Calculated properties

The (10-10) surface plane of Hf1 Mo2 N3 (P6<sub>3</sub>22, #182) (4.3-Å-thick slab) was studied in HISS, where its theoretical energy band gap equals 0.0 eV.

Within r2SCAN, the (10-10) surface of Sc3Ru2IrAl3 (P-62m) (5.9 Å film) is found to have a mean density of states in a window of roughly ±0.2 eV centred on E<sub>F</sub> of 0.532 states/eV per atom.

Within PET-OMat-S (machine-learned potential), Bi<sub>V</sub> (next to 6 Se) in Hf3 Se9 Te1 V2 (P3m1, #156) (1/6 substitution) (remark: doubtful: it includes the strain energy of another functional's geometry) is found to have a substitution energy of 1.1 eV.

Within PBEsol, a neutral Ga vacancy in UPdGa (P31m) (27-atom cell) is found to have a mean density of states in a window of roughly ±0.4 eV centred on E<sub>F</sub> of 1.903 states/eV per atom, a spin polarisation of the electronic states near the Fermi level of 61.02 %, a net magnetic moment of the simulation cell (spin only) of 19.43 μB and a maximum local spin moment of 1.906 μB.